DFT results

Q: What does PBE+D3(BJ) give for hexagonal Mo3WS8 [P-6m2] (-0.75% uniaxial deformation along [11-20])?
A: The a-axis lattice constant is 3.148 Å, the unit-cell parameter c is 24.19 Å, the D_calc is 5.852 g/cc, the average distance from each atom to its closest neighbor is 2.397 Å, the shortest W–neighbor distance in the first coordination shell is 2.403 Å and the distance from tungsten to the furthest atom in its first coordination sphere is 2.409 Å.